Calculated properties

DFT-PBEsol predicts that TiW (space group Pmm2) has a λ_ep of 0.591 and an electronic MFP λ_e (T = 300 K) of 2.140 nm. DFT-PBEsol gives LaScF6 (space group Fm-3m, #225) a ν (Hill average) of 0.339. DFT-PBEsol predicts that AgHg2BS4 (space group Pmn21, #31) (remark: doubtful) has a static relative permittivity of 18. PET-OMat-S (machine-learned potential) predicts that Cd4SSe3 (space group Pm) has a V/N of 29 Å³/atom. DFT-PBEsol predicts that Sc2ZrPdPt2 (space group C2/c, #15) (ε_biax = +1% in the (001) plane) has a lowest zone-center optical phonon frequency (negative if imaginary) of -56.56 cm-1. DFT-PBEsol predicts that Ni3Sn4 (space group C2/m, #12) has a near-Fermi-level density of states (DOS, window half-width ≈ 0.2 eV) of 0.414 states/eV per atom. DFT-HSE06 gives CsPN2 (space group Fd-3m, #227) (remark: without LO-TO splitting) a highest-frequency Γ mode without LO–TO splitting of 1206 cm-1. HISS gives NbNiCuAl (space group P-6m2, #187) a computed electronic band gap of 0.0 eV.